ordered InTe$_{0.5}$S$_{0.5}$ (Pmn2$_1$, #31) | DFT-LDA (remark: doubtful: the cell and its end members may not have kept one structure) | energy of mixing from InS and InTe in the Pnnm structure: 41.27 meV/atom